Calculations on the reaction NiCp(NO)* + H* → Ni(NO)* + CpH* on Al/Ni-terminated NiAl(110) with harmonic transition-state theory on RPBE//rev-vdW-DF2 (remark: the saddle is only one stage's, and another may be higher; DFT didn't follow the whole path) yield a common logarithm of the rate constant of the forward reaction in s⁻¹ per site, at 200 °C and unit coverages of -6.2, a common logarithm of the rate constant of the forward reaction in s⁻¹ per site, at 300 °C and unit coverages of -2.7, a common logarithm of the rate constant of the forward reaction in s⁻¹ per site, at 400 °C and unit coverages of -0.2 and a log₁₀(k_−1/s⁻¹), reverse step, per site with θ = 1 for each reacting adsorbate, T = 300 °C of 6.8.